Simulation summary

AgMnS$_{4}$Ti (space group Imma, orthorhombic), (001) plane strained biaxially by +1.5% by MACE-MPA-0 (machine-learned potential) -> energy relative to the unstrained cell 1.674 meV/atom, mean in-plane stress, positive in tension 0.881 GPa